Within r²SCAN on HSE06 geometries, Ga on Si's site in alpha-quartz SiO2 (P3221) (charge +1, spin 1, about C1 symmetry, nucleus: O with 2 Si at 1.60 to 1.64 Å, 2.48 Å from the atom with the most spin) (remark: HSE06, which gave the structure, may spread the hole too far; in a test radical the isotropic part was over 25% off the all-electron value) is found to have a ¹⁷O hyperfine coupling (Axx + Ayy + Azz)/3 of -10.4 MHz and an electron–nuclear dipolar coupling constant T for ¹⁷O (A∥ = A_iso + 2T) of -11.1 MHz.
A Li interstitial (Liᵢ) in monoclinic hafnium oxide (P2₁/c, no. 14) (charge 0, spin 1/2, about C1 symmetry, nucleus: O with 4 Hf at 2.13 to 2.25 Å, 3.82 Å from the atom with the most spin) was studied in r²SCAN on HSE06 geometries (remark: this charge is never the stable one; in a test radical the isotropic part was over 25% off the all-electron value), where its ¹⁷O hyperfine coupling (Axx + Ayy + Azz)/3 equals -5.94 MHz and its electron–nuclear dipolar coupling constant T for ¹⁷O (A∥ = A_iso + 2T) equals -3.61 MHz.
Within HSE06, the In vacancy (V(In)) in bixbyite indium oxide (Ia3̄, no. 206) (charge 0, spin 1/2, on the In site with 6 O at a mean 2.19 Å, about C2 symmetry, nucleus: O with 4 In at 2.16 to 2.23 Å, 2.78 Å from the atom with the most spin, mean of 2 alike) is found to have a ¹⁷O hyperfine coupling (Axx + Ayy + Azz)/3 of -4.71 MHz, an electron–nuclear dipolar coupling constant T for ¹⁷O (A∥ = A_iso + 2T) of -3.20 MHz, an e²qQ/h for ¹⁷O of -1.14 MHz, a η of 0.53, a Voronoi spin population of the atom of 0.017 electrons and a s-orbital spin population in the atom's PAW sphere of 0.001 electrons.
Within HSE06, interstitial Cu in alpha-Al2O3 (R-3c) (charge +2, spin 1/2, about Ci symmetry, nucleus: O with 4 Al at 1.89 to 2.08 Å and 1 Cu at 2.06 Å, 2.06 Å from the atom with the most spin, mean of 2 alike) is found to have a ¹⁷O hyperfine coupling (Axx + Ayy + Azz)/3 of 4.07 MHz, an electron–nuclear dipolar coupling constant T for ¹⁷O (A∥ = A_iso + 2T) of -0.61 MHz, an e²qQ/h for ¹⁷O of 2.04 MHz, a η of 0.62, a Voronoi spin population of the atom of -0.005 electrons and a Np↑ − Np↓ in the atom's PAW sphere of -0.003 electrons.
Within DD-PBE0 on HSE06 geometries, Al on Ga's site next to Zn on Ga's site in InGaZnO4 (P2/m) (Ga and Zn ordered in rows, charge 0, spin 1/2, about Cs symmetry, nucleus: O with 1 Al at 1.88 Å and 3 In at 2.23 to 2.27 Å, 2.6 Å from the atom with the most spin) is found to have a ¹⁷O hyperfine coupling (Axx + Ayy + Azz)/3 of -6.34 MHz, an electron–nuclear dipolar coupling constant T for ¹⁷O (A∥ = A_iso + 2T) of -9.32 MHz, an e²qQ/h for ¹⁷O of -1.23 MHz and a Voronoi spin population of the atom of 0.052 electrons.
Ag on Zn's site in wurtzite ZnO (P63mc) (charge +1, spin 1, about Cs symmetry, nucleus: O with 3 Zn at 1.95 to 2.00 Å and 1 Ag at 2.09 Å, 2.09 Å from the atom with the most spin, mean of 2 alike) was studied in r²SCAN on HSE06 geometries (remark: in a test radical the isotropic part was over 25% off the all-electron value), where its ¹⁷O hyperfine coupling (Axx + Ayy + Azz)/3 equals -15.0 MHz and its electron–nuclear dipolar coupling constant T for ¹⁷O (A∥ = A_iso + 2T) equals -10.8 MHz.
Within HSE06, C on O's site next to a vacancy of O in HfZrO4 (Pc) (polar orthorhombic phase, Hf and Zr in alternate (001) planes, charge -1, spin 1/2, on the O site with 1 Hf and 2 Zr at a mean 2.11 Å and the O site with 2 Hf and 2 Zr at a mean 2.19 Å, about C1 symmetry, nucleus: O with 2 Hf at 2.03 to 2.12 Å and 1 Zr at 2.17 Å, 3.19 Å from the atom with the most spin) (remark: this charge is never the stable one) is found to have a ¹⁷O hyperfine coupling (Axx + Ayy + Azz)/3 of -14.1 MHz, an electron–nuclear dipolar coupling constant T for ¹⁷O (A∥ = A_iso + 2T) of -3.49 MHz, an e²qQ/h for ¹⁷O of 1.46 MHz, a η of 0.69, a Voronoi spin population of the atom of 0.045 electrons and a s-orbital spin population in the atom's PAW sphere of 0.002 electrons.
A Sn-on-Ti substitution (Sn(Ti)) in anatase (titanium dioxide) (charge +1, spin 1/2, about C2v symmetry, nucleus: O with 2 Ti at 2.13 Å and 1 Sn at 2.19 Å, with the most spin) was studied in r²SCAN on HSE06 geometries (remark: in a test radical the isotropic part was over 25% off the all-electron value), where its ¹⁷O hyperfine coupling (Axx + Ayy + Azz)/3 equals -94.1 MHz and its electron–nuclear dipolar coupling constant T for ¹⁷O (A∥ = A_iso + 2T) equals -118 MHz.
A Ti-on-Zr substitution (Ti(Zr)) in monoclinic zirconia (charge +2, spin 1, about C1 symmetry, nucleus: O with 3 Zr at 2.06 to 2.14 Å, 4.99 Å from the atom with the most spin) was studied in r²SCAN on HSE06 geometries (remark: a lower, rearranged state exists; in a test radical the isotropic part was over 25% off the all-electron value), where its ¹⁷O hyperfine coupling (Axx + Ayy + Azz)/3 equals -4.54 MHz and its electron–nuclear dipolar coupling constant T for ¹⁷O (A∥ = A_iso + 2T) equals -4.61 MHz.